Calculations on AsHf₃P (Cmcm) with DFT (r2SCAN) yield a bulk modulus B of 139 GPa.